First-principles data

formula  system  method  remark  result
W substituting for Co at the coincidence interface of Si-terminated CoSi2(111) with β-Si3N4(0001)  one solute atom per 0.49 nm², matched at 4:1 surface cells, rotated by 0°, Si3N4 strained by -1.2% and -1.2%  DFT-PBEsol  not checked against measurements; an idealized interface, with no sites tried inside the Si3N4; depends on the coverage, as the cell is narrow  segregation energy from its most stable form, off the lattice sites beside an empty Co site, in bulk CoSi2 (negative if bound) (most stable site) -1.00 eV
Ta substituting for Co at the coincidence interface of Si-terminated CoSi₂(111) with N-terminated WC-type TaN(0001)  solute in place of Co, 0.5 Å away from the interface plane, areal density one solute per 0.86 nm², 7:12 cell matching, rotation angle 10.9°, TaN in-plane strains of -2.2% and -2.2%  DFT-r2SCAN  not checked against measurements; an idealized interface, with no sites tried inside the TaN; may depend strongly on the coverage; a lower structure may exist; the clean interface may be only metastable  segregation energy from its most stable form, off the lattice sites beside an empty Co site, in bulk CoSi2 (negative if bound) -3.14 eV